Al2InGaAsSb3 (Amm2) by DFT-PBEsol => E_form -0.11 eV/atom
LaNiCuZn intermetallic (R3m) by DFT (LDA) => E_form -0.28 eV/atom
La4GePTe2 (P2/m) by DFT-HSE06 => E_form -1.70 eV/atom
Si2STe2Se (Cm) by vdW-DF2 => E_form -0.23 eV/atom
FrBiCl6 (R-3) by DFT-HSE06 => E_form -0.98 eV/atom
zinc tin telluride Zn2SnTe4 (P-42m) by DFT-r2SCAN => E_form -0.38 eV/atom
gold tin arsenide AuSnAs (R3m) by DFT-r2SCAN => E_form -0.02 eV/atom
Tl2CdSnTe4 (I-42m) by PET-OMAD-S (machine-learned potential) => E_form -0.10 eV/atom
Ru5GeSi4 (P4/mmm) by TM (remark: doubtful: it includes the strain energy of another functional's geometry) => E_form -0.72 eV/atom
HfHgSe2 (P3m1) by DFT-PBEsol => E_form -0.94 eV/atom
SrNi2Cu3 intermetallic (P6/mmm) by DFT-r2SCAN => E_form -0.01 eV/atom
GeSbTe3 (R-3) by r2SCAN+D3(BJ) => E_form -0.11 eV/atom
Cd2BN2Cl (C2/c) by DFT-HSE06 => E_form -0.46 eV/atom
CsHSe (R3m) by DFT-PBEsol => E_form -0.72 eV/atom [experiment: CsHSe (Pm-3m): formation enthalpy = -36.7 kcal/mol (298 K)]
Fe3Pt3Sb2As (P-6) by DFT-HSE06 => E_form -0.20 eV/atom
Y4InZn intermetallic (P4/mmm) by WC => E_form -0.30 eV/atom
TlBr2I (C2/m) by rVV10 => E_form -0.78 eV/atom
Cd2SeTe (R-3m) by PET-MAD-S 1.6 (machine-learned potential) => E_form -0.52 eV/atom
vacancy-ordered double perovskite cesium titanium(IV) chloride by PET-MAD-S 1.6+D3(BJ) (machine-learned potential) => E_form -2.22 eV/atom [experiment: formation enthalpy = -1797 kJ/mol, or -2.069 eV/atom]
Cu5ZnSe (P4/mmm) by DFT-PBEsol => E_form 0.00 eV/atom
scandium gallium aluminum nitride Sc3Ga2Al2N7 (R-3m) by LAK (remark: doubtful: it includes the strain energy of another functional's geometry) => E_form -1.26 eV/atom
lithium sodium molybdenum oxide LiNaMoO4 (I-4) by DFT-PBEsol => E_form -2.08 eV/atom
calcium tin fluoride Ca3SnF2 (Cmcm) by WC => E_form -2.40 eV/atom
Pb2SeS3 (Fmm2) by DFT-PBEsol => E_form -0.33 eV/atom